Computed values

compound  space group  case  functional  κL ∥ a (within one 100 nm grain) [W m-1 K-1]  lattice contribution to the thermal conductivity along b within one grain of size 100 nm [W m-1 K-1]  lattice thermal conductivity along the c axis within a single 100 nm grain [W m-1 K-1]
Hf3O3N2  Cmcm  at a temperature of 600 K  r2SCAN  5.3  3.3  5.4